When the neutral point defect $\mathrm{V_{Ge}}$ (site 8 of 10) in Ge$_{10}$SiC in Cm (36-atom cell, from the pure elements) is calculated with HSE06 (remark: doubtful: it includes the strain energy of another functional's geometry), the E$_f$ is 2.08 eV.
When the point defect $\mathrm{Rh_{Co}}$ (site 2 of 3) in Co$_3$Pd$_5$Ni$_2$ in P3m1 (16.7% Rh) is calculated with WC, the average DOS within approximately ±0.4 eV of the Fermi level is 1.274 states/eV per atom, the spin polarization near E$_F$ is -52.91 %, the total spin moment per cell is 16.2 μ_B and the largest atomic spin magnetic moment is 1.977 μ_B.